DFT results

Compound  System  Functional  Remark  Result
CCHO* → HCO* + C* on Ru(0001)  -  harmonic transition-state theory on RPBE//rev-vdW-DF2  -  log10 of the forward rate constant in s⁻¹ at 200 °C 7.3; log10 of the forward rate constant in s⁻¹ at 300 °C 8.3; log10 of the forward rate constant in s⁻¹ at 400 °C 9.0; common logarithm of the rate constant of the back reaction in s⁻¹ per site, at 300 °C and unit coverages 7.9
MoCl<sub>4</sub>(a) → MoCl<sub>3</sub>(a) + Cl(a) on the Mo(110) surface with a preadsorbed boron density of 23.2 atoms/nm²  1.12 nm² cell  harmonic transition-state theory on optB88-vdW//rev-vdW-DF2  the same calculation in rev-vdW-DF2 missed its lab check on clean surfaces' barriers; an adsorbed state may be short-lived; the barrier may be too low, as DFT didn't follow the whole path; may be too fast, as any rise to the separated fragments isn't counted  log10 of the forward rate constant in s⁻¹ at 200 °C 5.2; log10 of the forward rate constant in s⁻¹ at 300 °C 6.7; log10 of the forward rate constant in s⁻¹ at 400 °C 7.6
the reaction CF3C(O)CC(CF3)O* → CC(CF3)O* + CF3CO* on Rh(111)  -  harmonic transition-state theory on optB88-vdW//rev-vdW-DF2  the same calculation in rev-vdW-DF2 missed its lab check on barriers  log10 of the forward rate constant in s⁻¹ at 200 °C 5.4; log10 of the forward rate constant in s⁻¹ at 300 °C 6.7; log10 of the forward rate constant in s⁻¹ at 400 °C 7.6; common logarithm of the rate constant of the back reaction in s⁻¹ per site, at 300 °C and unit coverages 4.5
the reaction C2H5* → CH3CH* + H* on Al/Ni-terminated NiAl(110)  -  harmonic transition-state theory on r2SCAN+rVV10//rev-vdW-DF2  the same calculation in rev-vdW-DF2 missed its lab check on barriers  log10 of the forward rate constant in s⁻¹ at 200 °C 6.8; log10 of the forward rate constant in s⁻¹ at 300 °C 7.9; log10 of the forward rate constant in s⁻¹ at 400 °C 8.6; common logarithm of the rate constant of the back reaction in s⁻¹ per site, at 300 °C and unit coverages 8.2
elementary step Ta(NH<sub>2</sub>)F<sub>3</sub>* → Ta(NH<sub>2</sub>)F<sub>2</sub>* + F* on the N-terminated (10-11) surface of ε-phase TaN  -  harmonic transition-state theory on rev-vdW-DF2  this method missed its lab check on barriers  log10 of the forward rate constant in s⁻¹ at 200 °C 7.0; log10 of the forward rate constant in s⁻¹ at 300 °C 8.2; log10 of the forward rate constant in s⁻¹ at 400 °C 9.0; common logarithm of the rate constant of the back reaction in s⁻¹ per site, at 300 °C and unit coverages 2.9
the reaction CNH* → CN* + H* on Al-terminated γ-TiAl(110)  -  harmonic transition-state theory on optB88-vdW//rev-vdW-DF2  the same calculation in rev-vdW-DF2 missed its lab check on barriers  log10 of the forward rate constant in s⁻¹ at 200 °C 4.2; log10 of the forward rate constant in s⁻¹ at 300 °C 5.8; log10 of the forward rate constant in s⁻¹ at 400 °C 6.9; common logarithm of the rate constant of the back reaction in s⁻¹ per site, at 300 °C and unit coverages 0.6
the reaction CHCHCHCHCCHC* → CCHCHCHCCHC* + H* on Ir(111)  -  harmonic transition-state theory on r2SCAN+rVV10//rev-vdW-DF2  the same calculation in rev-vdW-DF2 missed its lab check on barriers  log10 of the forward rate constant in s⁻¹ at 200 °C 9.6; log10 of the forward rate constant in s⁻¹ at 300 °C 10.2; log10 of the forward rate constant in s⁻¹ at 400 °C 10.7; common logarithm of the rate constant of the back reaction in s⁻¹ per site, at 300 °C and unit coverages 6.9
bond cleavage in Mo(NH)I<sub>2</sub>* yielding Mo(NH)I* and I* on the Mo/N-terminated (001) facet of β-phase Mo<sub>2</sub>N  -  harmonic transition-state theory on r2SCAN+rVV10//rev-vdW-DF2  the same calculation in rev-vdW-DF2 missed its lab check on barriers; the program warned about an electronic state  log10 of the forward rate constant in s⁻¹ at 200 °C 11.7; log10 of the forward rate constant in s⁻¹ at 300 °C 11.9; log10 of the forward rate constant in s⁻¹ at 400 °C 11.9; common logarithm of the rate constant of the back reaction in s⁻¹ per site, at 300 °C and unit coverages 7.5
H elimination from cyclo[CH(SiH<sub>2</sub>)CHCHCHCH]* to give cyclo[CH(SiH)CHCHCHCH]* + H* on the Si-terminated (011) face of RhSi in the MnP structure (b < a < c)  -  harmonic transition-state theory on optB88-vdW//rev-vdW-DF2  the same calculation in rev-vdW-DF2 missed its lab check on barriers  log10 of the forward rate constant in s⁻¹ at 200 °C 8.2; log10 of the forward rate constant in s⁻¹ at 300 °C 9.1; log10 of the forward rate constant in s⁻¹ at 400 °C 9.8; common logarithm of the rate constant of the back reaction in s⁻¹ per site, at 300 °C and unit coverages 9.8
splitting of chemisorbed SiH<sub>2</sub>Br<sub>2</sub> into adsorbed SiHBr<sub>2</sub> and a hydrogen adatom on Si-terminated Mo<sub>3</sub>Si(110)  -  harmonic transition-state theory on optB88-vdW//rev-vdW-DF2  the same calculation in rev-vdW-DF2 missed its lab check on barriers; it probably has a faster way to split  log10 of the forward rate constant in s⁻¹ at 200 °C 12.2; log10 of the forward rate constant in s⁻¹ at 300 °C 12.4; log10 of the forward rate constant in s⁻¹ at 400 °C 12.6; common logarithm of the rate constant of the back reaction in s⁻¹ per site, at 300 °C and unit coverages 12.6; log10 of the reactive sticking probability at 300 °C 0.0